First-principles data

| compound | symmetry | case | method | remark | result |
|---|---|---|---|---|---|
| tetragonal lead titanate | P4mm, no. 99 | hydrogen on the oxygen site (H_O), lattice site of multiplicity 1 and Wyckoff letter b, bonded to 1 Ti, bond lengths averaging 1.76 Å | DD-RSH-CAM | - | distance from the H atom to its nearest neighbour, Ti (charge +1) 1.81 Å; displacement of the H atom from the lattice site (charge +1) 0.24 Å; distance from the H atom to its nearest neighbour, Ti (charge 0) 1.93 Å; displacement of the H atom from the lattice site (charge 0) 0.02 Å |
| rutile titanium dioxide | - | hydrogen on the oxygen site (H_O) | r2SCAN meta-GGA | - | distance from the H atom to its nearest neighbour, Ti (charge 0) 2.01 Å; displacement of the H atom from the lattice site (charge 0) 0.04 Å |
| rhombohedral barium titanate | - | hydrogen on the oxygen site (H_O) | DD-RSH-CAM | this charge state isn't settled | distance from the H atom to its nearest neighbour, Ti (charge +1) 2.12 Å; displacement of the H atom from the lattice site (charge +1) 0.02 Å; distance from the H atom to its nearest neighbour, Ti (charge 0) 2.06 Å; displacement of the H atom from the lattice site (charge 0) 0.06 Å |